Computed values

DFT (r2SCAN) predicts that S_Ni at the (110) twin boundary of MnP-type NiSi (solute swapped for a Ni atom 1.6 Å from the plane of the boundary, one per 0.68 nm² of boundary area) (remark: not checked against measurements) has a solute binding energy relative to a substitutional site in bulk NiSi, negative if bound of -0.35 eV.